First-principles data

crystal; system; functional; C-H bond length in the transition state (breaking bond) [Å]; H-O bond length in the transition state (forming bond) [Å]; modulus of the imaginary harmonic frequency of the transition structure on a rigid slab [cm⁻¹]; Q_ads^TS (Bader, net) [e]; ZPE correction to the forward barrier [eV]
reaction dmbd* + O* → CH3C(CH)C(CH2)CH3* + OH* on Ru(10-11); dmbd: 2,3-dimethylbutadiene; rev-vdW-DF2; 1.37; 1.36; 1542; -1.14; -0.17